Calculated properties

GeO2 (Pmn21), (001) surface by DFT (r2SCAN) => surface energy γ 1.1 J/m²
Cu2Sn2SrTe4(001) slab (No. 8) by r²SCAN+rVV10 (remark: perhaps lowered by a distortion) => surface energy γ 0.4 J/m²
WMo (Cmmm), (131) surface by DFT (r2SCAN) => surface energy γ 3.4 J/m²
PdSe6V2(20-1) slab (No. 12) by r²SCAN+rVV10 => surface energy γ 0.2 J/m²
Bi2Cs3O12V3(31-2) slab (No. 15) by DFT (r2SCAN) => surface energy γ 0.4 J/m²
As2Hg(111) slab (No. 33) by DFT (r2SCAN) (remark: may be polar) => surface energy γ 0.4 J/m²
B3BeIr(010) slab (No. 31) by DFT-PBEsol => surface energy γ 2.3 J/m²
Na2LiTaNb2O6 (P3m1), (11-20) surface by DFT (r2SCAN) => surface energy γ 2.1 J/m²
AgP3Sn2(010) slab (No. 36) by r²SCAN+rVV10 => surface energy γ 0.7 J/m²
Li2NiSi (P42/mmc), (100) surface, no spin by DFT (r2SCAN) => surface energy γ 0.8 J/m²
BaO6V2(11-1) slab (No. 12) by r²SCAN+rVV10 => surface energy γ 0.6 J/m²
AlBe3Co4(211) slab (No. 229), spin polarization neglected by DFT (r2SCAN) => surface energy γ 3.0 J/m²
Ga4N6SrTh(010) slab (No. 8) by DFT-PBEsol => surface energy γ 1.2 J/m²
Ga2InO6Sn(100) slab (No. 58) by DFT (r2SCAN) => surface energy γ 0.4 J/m²
Hf2Nb9Tc(116) slab (No. 51) by DFT (r2SCAN) => surface energy γ 2.2 J/m²
ordered HgAs1.5P0.5(001) slab (No. 6) by DFT (r2SCAN) => surface energy γ 0.1 J/m²
Nb3W (P4/mmm), (110) surface by DFT (r2SCAN) => surface energy γ 2.5 J/m²
LiAuGe2Cl6 (P1), (01-1) surface by DFT (r2SCAN) => surface energy γ 0.0 J/m²
Au3Cs2(001) slab (No. 71) by r²SCAN+rVV10 => surface energy γ 0.3 J/m²
SbTe4(01-18) slab (No. 166) by r²SCAN+rVV10 => surface energy γ 0.3 J/m²
AuTeTl(100) slab (No. 61) by DFT (r2SCAN) => surface energy γ 0.1 J/m²
Sc15Sb17S48 (P1), (1-10) surface by DFT (r2SCAN) (remark: may be polar) => surface energy γ 0.5 J/m²
LaInSe2 (Fd-3m), (100) surface by r²SCAN+rVV10 => surface energy γ 0.4 J/m²
Al3AsSSe2(001) slab (No. 8) by r²SCAN+rVV10 => surface energy γ 0.6 J/m²
ordered ZnSnAs1.5P0.5(20-1) slab (No. 5) by r²SCAN+rVV10 => surface energy γ 0.8 J/m²
wurtzite-derived orthorhombic N2SnZn(320) slab (No. 33) by DFT (r2SCAN) (remark: may be polar) => surface energy γ 1.7 J/m²
CuAg2Ge2Si3P6 (I-42m), (001) surface by DFT (r2SCAN) (remark: may be polar) => surface energy γ 1.0 J/m²
cinnabar-type HgSe(10-12) slab by r²SCAN+rVV10 => surface energy γ 0.4 J/m²
AgNbO3(10-14) slab (No. 148) by DFT (r2SCAN) => surface energy γ 0.6 J/m²
Li2MgGa4 (P63/mmc), (11-20) surface by DFT (r2SCAN) => surface energy γ 0.8 J/m²
AuGeTe3Tl(131) slab (No. 63) by DFT (r2SCAN) (remark: perhaps lowered by a distortion) => surface energy γ 0.1 J/m²
defect chalcopyrite Al2CdTe4(101) slab (No. 82) by r²SCAN+rVV10 (remark: may be polar) => surface energy γ 0.5 J/m²